Simulation summary

HSE06 ΔSCF on r²SCAN+rVV10 geometries gives a C atom (bonded to 3 H and C) of intact adsorbed EtOH on aminated monoclinic HfO2(001) (bridging NH2: 3.8 nm⁻², bridging OH: 3.8 nm⁻²) (0.95 nm⁻² coverage) (remark: not checked against measurements; the surface is metastable, as it has a lower form) a core-level C 1s binding-energy shift (relative to C bonded to 3 H and C in gaseous EtOH) of -0.24 eV.
HSE06 ΔSCF on r²SCAN+rVV10 geometries gives a C atom (in a molecule with no bond to the surface; bonded to 3 H and N; C-N 1.45 Å; one of 7 alike) of intact adsorbed Sn(NMe2)4 on α-cristobalite SiO2(101) slab terminated by 2.4 Me3SiO and 2.4 OH groups per nm² of surface (0.61 nm⁻² coverage) (remark: not checked against measurements; one of several forms of this termination; at best metastable, as a reacted form is lower) a core-level C 1s binding-energy shift (relative to C bonded to 3 H and N in gaseous Sn(NMe2)4) of -0.50 eV.